Compound	System	Theory	Remark	E$_a$,app along the proposed path (gas-phase reactant as reference) [eV]
bond scission step Si$_3$H$_8$* → SiH$_3$SiHSiH$_3$* + H* on the Ni/Si-terminated (111) facet of NiSi at an initial coverage of 6.9 Cl* per nm²	slab area 1.16 × 10⁻¹⁴ cm² per cell	r2SCAN+rVV10//rev-vdW-DF2	the same calculation in rev-vdW-DF2 missed its lab check on clean surfaces' barriers; no saddle was found on the path	0.30